r2SCAN+rVV10//rev-vdW-DF2 gives Al(C2H5)3* → Al(C2H5)2* + C2H5* on I-precovered, Al-terminated Al3Ta(110) (5.0 I/nm²) (1.4 nm² cell) (remark: the same calculation in rev-vdW-DF2 missed its lab check on clean surfaces' barriers; the saddle has no imaginary mode on a rigid slab; any barrier to entering the layer is left out) an apparent activation barrier, referenced to the gas-phase reactant of -0.61 eV.